Calculated properties

SevenNet-l3i5 (machine-learned potential) predicts that tetragonal Hf$_2$TaRu in P4/mmm has a shear modulus (Hill average) of 14.90 GPa, a Young's modulus (Hill average) of 43.23 GPa, an elastic constant C11 of 207.4 GPa, an elastic constant C12 of 132.9 GPa, an elastic constant C13 of 134.2 GPa and an elastic constant C33 of 139.2 GPa.
HSE06+BSE gives Al2B3N5 in Imm2 (+1% biaxial strain in the (001) plane) a refractive index at 589 nm with excitons of 2.193.
MACE-MPA-0 (machine-learned potential) predicts that cubic HfRu$_3$B in Pm-3m has a shear modulus (Hill average) of 136.4 GPa, a Young's modulus (Hill average) of 344.2 GPa, an elastic constant C11 of 446.5 GPa, an elastic constant C12 of 138.4 GPa, an elastic constant C44 of 125.7 GPa and a Poisson's ratio (Hill average) of 0.262.
rVV10 predicts that tetragonal FeCoS$_2$ in P-4m2 has an elastic constant C13 of 19.22 GPa, an elastic constant C33 of 44.45 GPa, an elastic constant C44 of 10.86 GPa and a Poisson's ratio (Hill average) of 0.253.
PBEsol predicts that monoclinic RbTlCuAuI$_4$ in C2 (+1% axial strain along [100] at fixed cross-section) (remark: without LO-TO splitting) has a highest zone-center phonon frequency of 251 cm⁻¹.
PBEsol gives rhombohedral Ga$_5$P$_3$Sb$_2$ in R3m (+0.8% [11-20] uniaxial strain) an energy relative to the unstrained cell of 0.445 meV/atom and a uniaxial stress, positive in tension of 0.773 GPa.
MACE-MPA-0 (machine-learned potential) gives MoN in P63/mmc (+0.5% uniaxial strain along [0001]) a lowest optical phonon at the zone centre (negative if imaginary) of 103.8 cm⁻¹.
PBEsol gives AgAl3Sb2Te2 in P-4m2 a formation energy of -0.19 eV per atom.